We ran r²SCAN on LaNiZnGa2 (I-4m2) and found that its formation energy is -0.5 eV/atom.
When Sc2ZrGaN (P4/mmm) is calculated with WC, the density of states within about 0.2 eV of the Fermi level is 0.465 states/eV per atom.
We ran r²SCAN on HfSn4Se9Te (P3m1) and found that its calculated band gap is 0.0 eV.
We ran HSE06+D3(BJ) on BiSbAs2 (R3m) (+0.5% uniaxial deformation along [1-100]) and found that its volume is 26 Å³/atom.
When PbCd5Te6 (R3) is calculated with DFT-LDA, the formation energy is -0.3 eV/atom.
When In3GaN3Sb (Cm) is calculated with HSE (remark: doubtful: it includes the strain energy of another functional's geometry), the formation energy is 0.2 eV/atom.
When Mg2LaHgP3 (P63/mmc) is calculated with HSE, the calculated band gap is 0.5 eV.
When ZnCdO2 (P-4m2) is calculated with r²SCAN, the volume is 14 Å³/atom.